We ran r2SCAN on the strontium calcium magnesium phosphide SrCaMgP2 [Cmc21, #36] and found that its wavenumber of the lowest-lying optical phonon at the Brillouin zone centre (negative if imaginary) is 91.13 cm-1, its average κ_L at room temperature is 3.339 W m⁻¹ K⁻¹ and its isotopically pure lattice thermal conductivity κ_pure at room temperature, averaged over x, y and z is 3.370 W m⁻¹ K⁻¹.